Task: estimate the RPA@PBEsol//r2SCAN+rVV10 result for HBr adsorbed on Cl-terminated Si(100)-(2×1) with one Cl per dimer atom (non-dissociative adsorption, θ = 0.85 nm⁻²) (remark: not checked against measurements).
Answer: adsorption energy (negative if bound) -0.12 eV

Task: estimate the LC-ωPBE-D3(BJ)/SMD//B3LYP-D4 result for the aqueous cleavage of the Sb-O bond of Sb(OH)2-OSb(OH)2 (a cluster model of the native oxide of a III-V compound of Sb) by H2O2 (keeping its O-O bond) (3 additional explicit H₂O, etchant at 1 mol L⁻¹, associative reaction path) (remark: this method missed its lab check; no saddle was found, so a constrained structure stands in for it).
Answer: Gibbs energy of the second transition state relative to the separated reactants (Sb-O breaks, 25 °C) 40.1 kJ/mol

Task: estimate the r2SCAN+rVV10 result for a Si atom (in Cl5Si2; bonded to 3 Cl and Si) of the adsorbed product of the step N-H* + Si2Cl6 → N-Si(SiCl3)Cl2* + HCl (SiCl3 = trichlorosilyl) on β-Si3N4(0001) surface with 6.0 NH2 and 6.0 NH groups per nm² (surface concentration Γ = 0.67 nm⁻²) (remark: the product may have lower forms).
Answer: shortest bond length Si-Cl 2.04 Å, longest bond length Si-Cl 2.06 Å, bond length Si-Si 2.34 Å and height above the adsorbate-free surface's top heavy atom 3.1 Å

Q: What does PBEsol (partly with r2SCAN force constants) + T-matrix give for a substitutional N impurity at the P site (N_P) in zinc-blende aluminum phosphide (charge-neutral) (remark: not checked against measurements)?
A: The resonant phonon-scattering frequency is 6.1 THz.